DFT results

According to r²SCAN+rVV10, a single Mn adatom on Ta(110) under 3% of biaxial compression has an adatom–Ta bond length (shortest) at the most stable site of 2.67 angstrom, an adsorption height at the most stable site, measured from the clean surface's topmost atom of 2.05 angstrom, a Bader charge at the preferred adsorption site of 0.05 e and a magnitude of the Hirshfeld atomic spin population N↑ − N↓ of the adatom at the minimum-energy site of 4.24 μ_B.
At the r²SCAN+rVV10 level, the etch step PF3(g) → F (on 3 Sr and 1 Ti) + PF2 (on 1 O and 2 Sr), with the surface's Ti-O, Sr-O and Sr-O parted (PF3 breaking its P-F bond) on pristine tetragonal SrTiO3(001) with SrO termination (surface area of 1.21 nm² per cell) (remark: the saddle covers only a later part of the step; the saddle may be that of another motion) shows a ZPE(TS) − ZPE(separated reactants) of 0.02 eV.